First-principles data

At the WC level, MgPd₃Sc₂(101̄0) [P3̄m1, no. 164] (11.9 Å thin film) (remark: doubtful: it includes the strain energy of another functional's geometry) shows a surface energy σ of 1.6 J m-2.
At the PBEsol level, C₂SbSc₄Te(112̄0) [P6̄m2, no. 187] (5.2 Å thin film) shows a surface energy σ of 1.5 J m-2.
According to PBEsol, Ag₃Cu(112̄0) [R3̄m, no. 166] (7.0 Å thin film) has a surface energy σ of 1.2 J m-2.
According to PBEsol, cesium peroxide(110) [Cmce, no. 64] (15.9 Å thin film) has a surface energy σ of 0.2 J m-2.
According to r²SCAN+D4, tricalcium aluminate(101) [I4/mmm, no. 139] (3.6 Å thin film) has a surface energy σ of 1.2 J m-2.
At the vdW-DF-C09 level, CoFe₂Pd₃(110) [P4/mmm, no. 123] (7.5 Å thin film) (remark: doubtful: it includes the strain energy of another functional's geometry) shows a surface energy σ of 2.5 J m-2.
According to PBEsol+SOC, the (11-20) surface of PtNi3 [R-3m] (3.9 Å film) has a surface energy σ of 2.4 J m-2.
At the WC level, CoGaMo(110) [F4̄3m, no. 216] (7.9 Å thin film) (remark: doubtful: it includes the strain energy of another functional's geometry) shows a surface energy σ of 2.7 J m-2.
According to HSE06, Ag₃Sn₄(001) [C2/m, no. 12] (5.5 Å thin film) (remark: doubtful: it includes the strain energy of another functional's geometry) has a surface energy σ of 0.6 J m-2.
At the SCAN+rVV10 level, Al₅P₄Sb(100) [I4̄, no. 82] (8.8 Å thin film) (remark: doubtful: it includes the strain energy of another functional's geometry) shows a surface energy σ of 1.7 J m-2.
At the WC level, Ag₄Al(110) [I4/m, no. 87] (13.5 Å thin film) (remark: doubtful: it includes the strain energy of another functional's geometry) shows a surface energy σ of 1.3 J m-2.
At the r2SCAN level, TiZnZr₄(100) [Cmmm, no. 65] (10.8 Å thin film) shows a surface energy σ of 1.6 J m-2.
At the HSE06 level, Cd₃MgS₃Se(010) [Cm, no. 8] (4.1 Å thin film) shows a surface energy σ of 0.3 J m-2.
According to HSE06, AlCo₆Fe₅(001) [Immm, no. 71] (17.9 Å thin film) (remark: doubtful: it includes the strain energy of another functional's geometry) has a surface energy σ of 2.8 J m-2.
According to AM05, Al₄As₄GaP(100) [Imm2, no. 44] (8.0 Å thin film) (remark: doubtful: it includes the strain energy of another functional's geometry) has a surface energy σ of 0.8 J m-2.
At the HSE06 level, AgIn₄(110) [I4/mmm, no. 139] (4.6 Å thin film) (remark: doubtful: it includes the strain energy of another functional's geometry) shows a surface energy σ of 0.5 J m-2.
According to BLYP, the (10-10) surface of ScRu3Sn2 [P-3m1] (11.7 Å film) (remark: doubtful: it includes the strain energy of another functional's geometry) has a surface energy σ of 1.4 J m-2.
At the PBEsol level, Ga₂IrRuSr(100) [I4̄m2, no. 119] (12.7 Å thin film) shows a surface energy σ of 1.5 J m-2.
At the HSE06 level, Al₃CrGe₂La₃(101̄0) [P6̄2m, no. 189] (12.4 Å thin film) (remark: doubtful: it includes the strain energy of another functional's geometry) shows a surface energy σ of 1.1 J m-2.
At the HSE06 level, BiMg₈(100) [I4/mmm, no. 139] (14.6 Å thin film) (remark: doubtful: it includes the strain energy of another functional's geometry) shows a surface energy σ of 0.7 J m-2.
According to r2SCAN, Au₂InSb(112̄0) [P6̄m2, no. 187] (4.3 Å thin film) has a surface energy σ of 0.6 J m-2.
At the r2SCAN level, the (100) surface of LaPt2Ge [Cmcm] (10.2 Å film) shows a surface energy σ of 1.2 J m-2.
At the MACE-MPA-0 (machine-learned potential) level, Ge₄NbW(110) [C2/m, no. 12] (6.2 Å thin film) shows a surface energy σ of 1.5 J m-2.
According to r2SCAN, the (010) surface of OsTe2 [Pnnm] (16.0 Å film) has a surface energy σ of 1.2 J m-2.